Simulation summary

At the a mean-field microkinetic model on r2SCAN+rVV10//rev-vdW-DF2 (worse than guessing on published processes) level, thermal atomic layer deposition of RhSi on Si-terminated MnP-type RhSi(011) (b < a < c) using Rh(acac)3 followed by SiH2Cl2 (doses: 10 Pa for 2 s then 100 Pa for 10 s, with 5 s purges, acac: acetylacetonate) (remark: this model missed its lab check; growth from the precursor alone may be false; the model has no sink for the precursor's carbon, so any that stays limits growth; some by-products' volatility is assumed; no growth of RhSi, with solid C favoured; that may be false, as this functional puts deposition too far uphill) shows a net Rh deposition per ALD cycle at 100 °C of 0.00 atoms/nm² and a net Si deposition per ALD cycle at 100 °C of 0.00 atoms/nm².
At the r2SCAN-D4//PBE0-D3(BJ) level, the gas-phase reaction SiMe3(NHSiMe3) + H2O → SiMe3(OH) + SiMe3(NH2) (remark: not checked against measurements) shows a reaction enthalpy ΔH_r at T = 298 K of -33.0 kJ/mol.
According to DD-r2SCAN, the oxygen self-interstitial (O_i) in monoclinic ZrO2 in P21/c, monoclinic (in its lowest form at each charge) (remark: not checked against measurements) has a relaxation volume in charge state 0 of 3.4 Å³, a strain derivative of the formation energy in charge state 0 under tensile biaxial strain in the (001) plane of -31 meV/% and a strain derivative of the defect formation energy under uniaxial tension along [100], charge state 0 of -6 meV/%.
According to PBE0-D3(BJ)//ωB97X-D3(BJ), electron-impact cracking of RhF2 gas to RhF⁺ + F + 2e⁻ (remark: not checked against measurements) has a thermodynamic threshold energy at 0 K of 13.46 eV.